AsCl5Rb2 [I4mm] was studied in r2SCAN+D4 (remark: doubtful), where its electron band mass equals 0.83 m0.
ordered Ba0.5Sr0.5Te [R3m] was studied in DFT-PBEsol, where its electron band mass equals 0.47 m0.
Cu2NiSiO4 [P2/m] was studied in PBEsol+SOC, where its electron band mass equals 1.70 m0.
HgI6Mg2 [C2/m] was studied in r2SCAN+rVV10, where its electron band mass equals 1.10 m0.
Rb2InAlS4 [P2/m] was studied in DFT-r2SCAN, where its electron band mass equals 0.36 m0.
Bi2K3LuO8 [P-3m1] was studied in DFT (LDA), where its electron band mass equals 0.36 m0.
Within DFT-PBEsol, O3SiZn [R3c] is found to have an electron band mass of 0.32 m0.
AlGaSb5Y3 [R3m] was studied in DFT-PBEsol, where its electron band mass equals 0.05 m0.